## BaIn2Pt2 (I4/mmm, No. 139), neutral indium vacancy
r2SCAN results
ΔM_tot per vacancy: 0.00 Bohr magnetons